Simulation summary

crystal	symmetry	system	functional	remark	γ_surf [J/m²]	measured
CuCo(11-20)	#187	film 8.7 angstroms in thickness	MEAM (force field)	-	1.69	-
ZrSiSe	P4/nmm	(100) surface, 5.4 Å film	r2SCAN	-	1.77	-
Na2S(110)	#225	film 6.8 angstroms in thickness	PBE+D3(BJ)	doubtful: it includes the strain energy of another functional's geometry	0.62	-
Cu3Al4	C2/m	(100) surface, 4.4 Å film	r2SCAN	-	1.11	-
NbTi5(010)	#8	film 8.5 angstroms in thickness	r2SCAN	-	2.05	-
TiN(001)	-	film 14.7 angstroms in thickness	r2SCAN	-	1.53	-
CaB6(110)	#221	film 5.8 angstroms in thickness	PET-MAD-S 1.6 (machine-learned potential)	-	3.43	-
NaCl-type GaN(001)	-	film 8.4 angstroms in thickness	PBE	doubtful: it includes the strain energy of another functional's geometry	0.82	-
NiPt2CoSi2(11-20)	#160	film 7.7 angstroms in thickness	PBE	-	1.84	-
CrRuCuIn	P4mm	(110) surface, 4.5 Å film	PET-OMat-S (machine-learned potential)	not the ground state; doubtful: the cells may differ in a second way, such as a distortion that only some of them made, so their differences needn't come from the stated change	1.09	-
double perovskite ReBa2LiO6(110)	-	film 11.4 angstroms in thickness	MACE-MPA-0+D3(BJ) (machine-learned potential)	-	0.95	-
GeSiO4(110)	#20	film 10.2 angstroms in thickness	PBE	-	1.06	-
La2GaAlO6	R-3	(11-20) surface, 10.8 Å film	LDA	-	1.44	-
wurtzite InSb(11-20)	-	film 6.9 angstroms in thickness	PBEsol	-	0.41	-
Cd2Be2S3Te	P3m1	(11-20) surface, 5.9 Å film	PBEsol	doubtful: it includes the strain energy of another functional's geometry	0.27	-
rutile SnO2(001)	-	film 9.6 angstroms in thickness	SCAN	doubtful: it includes the strain energy of another functional's geometry	2.17	-
ZnO(10-10)	-	film 5.6 angstroms in thickness	PBE+rVV10L	doubtful: it includes the strain energy of another functional's geometry	1.04	-
ZnMgO2(11-20)	#156	film 8.2 angstroms in thickness	LDA	doubtful: it includes the strain energy of another functional's geometry	1.43	-
Mo6C5(110)	#12	film 8.9 angstroms in thickness	PBE	-	1.79	-
ZnHg2Te3(010)	#44	film 20.6 angstroms in thickness	PBE	-	0.12	-
orthorhombic tridymite (SiO2)	#20	(110) slab, film 4.4 angstroms in thickness	non-SCC DFTB (tight binding)	-	0.71	SiO2 (phase not stated): mean surface energy 0.287 J/m²
Ta	Im-3m	(110) surface, 16.4 Å film	EAM (force field)	-	1.97	Ta (bcc, Im-3m): mean surface energy 2.9 J/m² (value for 0 K)
B3 TiC(110)	-	film 8.3 angstroms in thickness	PET-OMAD-S (machine-learned potential)	-	1.96	TiC (Fm-3m): mean surface energy 1.19 J/m² (polycrystal)
zinc blende ZnS(110)	#216	film 5.7 angstroms in thickness	LDA	doubtful: it includes the strain energy of another functional's geometry	0.69	-